formula; case; functional; remark; C_Q(¹⁷O) [MHz]; quadrupolar asymmetry parameter η_Q
low-density a-InGaZnO4 (ρ = 5.24 g/cm³); "O atom (bonded to 2 In and 2 Zn; 3.19 Å from the defect) at interstitial H (charge +1; as a hydroxyl; nearest metals In at 2.6 Å, Zn at 2.6 Å, Ga at 2.7 Å, In at 2.8 Å and Zn at 2.8 Å)"; r²SCAN; "such values missed their lab check; a learned potential made the glass"; 2.39; 0.42